Simulation summary

formula; space group; theory; PBEsol E_g of the non-f bands at the Hubbard-I valence [eV]
TmScTeS2; Pmmn; GGA-PBEsol; 1.2
C2 Co1 Yb1; Amm2, orthorhombic; GGA-PBEsol; 0.0
zircon-type europium orthovanadate; -; GGA-PBEsol; 2.9
Np1 Se3; Pm-3n, cubic; GGA-PBEsol; 0.0
Bi1 N1 Sm3; Pm-3m, cubic; GGA-PBEsol; 0.0
SmCd2Ga2; Imma; GGA-PBEsol; 0.0
hexagonal ytterbium oxide; -; GGA-PBEsol; 3.9
Eu3PI3; P21/m; GGA-PBEsol; 1.5
YbOCl; R-3m; GGA-PBEsol; 4.6
EuGaO3; Pnma; GGA-PBEsol; 4.0
B3 Eu1 O6; C2/c, monoclinic; GGA-PBEsol; 5.4
Br6 Ce1 Cs2 Na1; Fm-3m, cubic; GGA-PBEsol; 4.1
SmBiTe; P4/nmm; GGA-PBEsol; 0.0
Sm3 Tl5; Cmcm, orthorhombic; GGA-PBEsol; 0.0
Cu2 Eu1 Ni3; P6/mmm, hexagonal; GGA-PBEsol; 0.0
Sr2EuSbO6; R-3; GGA-PBEsol; 3.7
ytterbium borate; R-3c, rhombohedral; GGA-PBEsol; 5.0
Bi3 Sm5 Zn1; P63/mcm, hexagonal; GGA-PBEsol; 0.0
Bi1 Sm3; Pm-3m, cubic; GGA-PBEsol; 0.0
RbNdBeO3; P63/mmc; GGA-PBEsol; 2.7